Si(100)-(2×1) with the dangling bond of every dimer atom saturated by one F, N atom (in C2H6N; bonded to 2 C, and to Si of the surface) of reacted ZrCp(NMe2)3 (split into C9H17FN2Zr (with F from the slab, on F) and C2H6N (on Si)), adsorption density 0.85 nm⁻²
functional: r2SCAN ΔSCF on r2SCAN+rVV10 geometries
remark: its lab check passed, but had no case like this; other products may be lower
binding energy Eb of the nitrogen 1s level with respect to the vacuum level of the surface without adsorbates (calibrated to one measured line): 404.00 eV

clean rutile TiO2(110) surface, N atom (in C6H18HfN3; bonded to 2 C and Hf, and to Ti of the surface; one of 2 alike) of reacted Hf(NMe2)4 (split into C6H18HfN3 (on O and Ti) and C2H6N (on Ti)), adsorption density 0.87 nm⁻²
functional: PBEsol ΔSCF on r2SCAN+rVV10 geometries
remark: its lab check passed, but had no case like this; other products may be lower
binding energy Eb of the nitrogen 1s level with respect to the vacuum level of the surface without adsorbates (calibrated to one measured line): 404.00 eV

pristine AlN (10-10) facet, N atom (bonded to H and 2 Si, and to Al of the surface; donating an H bond to N) of intact adsorbed SiMe3(NHSiMe3), adsorption density 0.59 nm⁻²
functional: PBEsol ΔSCF on r2SCAN+rVV10 geometries
remark: its lab check passed, but had no case like this; at best metastable, as a reacted form is lower
binding energy Eb of the nitrogen 1s level with respect to the vacuum level of the surface without adsorbates (calibrated to one measured line): 404.01 eV
N 1s BE shift from the substrate signal: 2.65 eV

bare β-Si3N4(0001), surface N atom (bonded to 2 Si, and to Si of the adsorbate; 0.3 Å below the adsorbate-free surface's top heavy atom) beside reacted Si2Cl6 (split into Cl4Si2 (on N and Si) and 2 × Cl (on Si)), coverage 0.67 per nm²
functional: HSE06 ΔSCF on r2SCAN+rVV10 geometries
remark: its lab check passed, but had no case like this; the surface is metastable, as it has a lower form; other products may be lower
binding energy Eb of the nitrogen 1s level with respect to the vacuum level of the surface without adsorbates (calibrated to one measured line): 403.13 eV
N 1s BE shift from the substrate signal: 0.47 eV